First-principles data

HSE06 gives a Ga atom (bonded to 5 O at 1.89 to 2.04 Å; 2.2 Å into the β-Ga2O3 from the interface) in a stack of non-crystalline SiO2 on the (010) plane of beta-phase Ga2O3 (remark: one small model of the interface) a ground-state intrinsic atomic orbital charge q_IAO of Ga of 1.15 e.